an AlB2-type ScB₂(11-20) slab (P6/mmm, #191) (t_film = 4.7 Å) was studied in DFT (LDA), where its D(E) averaged from about 0.2 eV below to about 0.2 eV above E_F equals 0.685 states/eV per atom.